DFT results

Task: estimate the transition-state theory on r2SCAN+rVV10 result for one HF molecule in OSG network (SiCOH) of composition Si27C18O45H54 with 1.5 silicon atoms per CH3 group (at one cell's bottleneck, centred 1.49 Å from the nearest atom of the undisturbed glass, closest contact H to O 1.56 Å) (remark: not checked against measurements; the glass is a bond-switching model; what the saddle joins is unconfirmed; a lower path may be missing; the top is approximate, as no saddle converged; uncertain by an order of magnitude or more; a real film may be far more permeable).
Answer: log10 of that cell's dilute-gas permeability in mol/(m s Pa) at 200 °C -14.6 and log10 of that cell's dilute-gas permeability in mol/(m s Pa) at 400 °C -14.7

Task: estimate the HSE06 on r2SCAN geometries result for an O atom (bonded to 1 In, 2 Ga and 1 Zn; 2.57 Å from the defect) at an O vacancy holding one H (charge +1; as H on metal; the missing O was bonded to 3 In and 1 Zn; nearest metals In at 2.1 Å, In at 2.1 Å, In at 2.5 Å, Zn at 2.7 Å and Ga at 3.1 Å) in amorphous InGaZnO4 quenched at 3 K/ps (remark: such values missed their lab check; a learned potential made the glass).
Answer: ¹⁷O QCC (C_Q) 1.97 MHz

Q: What does r2SCAN give for an O atom (neighbours Zn at 2.00 Å (which has 5 O), In at 2.10 Å (4 O), In at 2.30 Å (5 O), In at 2.31 Å (5 O); 2.6 Å from the defect) at an O vacancy (charge 0; the missing O was bonded to 1 In, 1 Ga and 1 Zn; nearest metals Ga at 1.6 Å, Zn at 1.7 Å, In at 2.3 Å, In at 3.0 Å and Zn at 3.1 Å) in amorphous phase of In-Ga-Zn-O with 4:2:3 cation stoichiometry (remark: not checked against measurements; a learned potential made the glass; with the core hole its sign may differ)?
A: The O 1s BE shift (initial state only) vs. mean O BE of the defect-free film is 0.46 eV and the initial-state contribution to the O 1s binding energy shift, referenced to the same atom with no defect present is 0.31 eV.

Q: What does HSE06 give for interstitial Ta in 2H-MoSe2 [P63/mmc] (with the pure elements as reservoirs) (remark: a lower state may be missing; a hybrid suits this metal reservoir poorly; not checked against measurements)?
A: The formation energy with the Fermi level at midgap is 4.16 eV, the equilibrium charge state for a mid-gap Fermi level is 2 e, the charge-state +3 formation energy (EF at the VB maximum) is 2.58 eV, the charge-state +2 formation energy (EF at the VB maximum) is 2.74 eV and the charge-state -1 formation energy (EF at the VB maximum) is 5.52 eV.

Q: What does r2SCAN+rVV10 give for antipolar Pbca-Hf0.5Zr0.5O2 with 9.38% of the host cations replaced by strontium and 4.69% of the oxygen sites left vacant to compensate (stress-free, one quasi-random Zr15Hf14Sr3O61 cell) (remark: not checked against measurements)?
A: The calculated band gap (counting any defect levels) is 4.40 eV.

Q: What does r2SCAN+rVV10 give for a single Cr atom adsorbed on monolayer MoS2?
A: The nearest-neighbor S distance at the lowest-energy site is 2.42 Å, the zad − z_top(clean) at the lowest-energy site is 1.58 Å, the Bader charge at the most stable site is 0.72 e and the abs(ms) of the adatom from Hirshfeld partitioning, lowest-energy adsorption site is 4.63 Bohr magnetons.

Q: What does r2SCAN give for O at a vacancy trap site in elemental ruthenium [P6_3/mmc, no. 194] (O next to 3 Ru)?
A: The minimum O-Ru distance is 1.98 Å and the distance from O to the nearest ideal Ru lattice site (vacant) is 0.98 Å.

Task: estimate the detailed balance with unit sticking on optB88-vdW//rev-vdW-DF2 result for CoAl(110) slab with Al/Co termination carrying adsorbed Al(acac)(CH3)2 (acac: acetylacetonate) (remark: the same calculation in rev-vdW-DF2 missed its lab check on binding energies).
Answer: log10(k_des/s⁻¹) at 200 °C 2.1, log10(k_des/s⁻¹) at 300 °C 5.5 and log10(k_des/s⁻¹) at 400 °C 7.9

Q: What does r2SCAN with HSE06 band edges give for a Gd dopant on a Mg site in periclase (magnesium monoxide) (with the pure elements as reservoirs) (remark: the guest's 4f shell is frozen; not checked against measurements)?
A: The formation energy with the Fermi level at midgap is 0.40 eV and the equilibrium charge state for a mid-gap Fermi level is 1 e.

Task: estimate the transition-state theory on r2SCAN+rVV10 result for the reaction [C4H9O3P]H* + Hf(MeCp)2Me(OMe) → [C4H9O3P]Hf(MeCp)2(OMe)* + CH4 (Hf(MeCp)2Me(OMe) = methoxo(methyl)bis(methylcyclopentadienyl)hafnium) at a full inhibitor layer of butylphosphonic acid (bound by BuPO3H2 + OH* → PC4H10O3* + H2O; 3.4 per nm²) on a-SiO2 with a surface OH coverage of 4.1 per nm² (1.45 nm² cell, gas at 10 Pa) (remark: not checked against measurements; a spectator ligand has slipped on or left its metal; one patch of a glass that a learned potential made; the separated products may be too high; the slab has a lower form; with estimated vibrations).
Answer: Ea for desorption of the gaseous product (Arrhenius, 250 °C) 0.81 eV, lg(A/s⁻¹), desorption of the gaseous product, T = 250 °C 14.6 and 250 °C desorption rate constant of the gaseous product, as log10(k/s⁻¹) 6.8

Q: What does PBEsol on HSE06 geometries give for Cu on Hf's site in HfZrO4 [Pc] (polar orthorhombic phase, Hf and Zr in alternate (001) planes, charge 0, spin 3/2, about C1 symmetry, nucleus: O with 1 Cu at 1.98 Å, 1 Hf at 2.12 Å and 2 Zr at 2.14 to 2.27 Å, 1.98 Å from the atom with the most spin) (remark: a lower, rearranged state exists)?
A: The isotropic hyperfine interaction with the oxygen-17 nucleus is -15.2 MHz, the b(¹⁷O) in A∥ = a + 2b is -9.93 MHz, the quadrupolar coupling constant χ of oxygen-17 is -3.00 MHz and the integrated spin magnetization in the atom's Voronoi volume is 0.182 electrons.

Task: estimate the PBEsol result for titanium disilicide [Fddd, no. 70] (C54 structure, axes b < a < c, in compression along [010], other stresses relaxed) (remark: past the first instability in r2SCAN).
Answer: compressive true stress σ_true at 14% compressive strain 53.8 GPa, compressive true stress σ_true at 14.6% compressive strain 54.4 GPa, compressive true stress σ_true at 15.3% compressive strain 54.3 GPa and compressive true stress σ_true at 16% compressive strain 52.1 GPa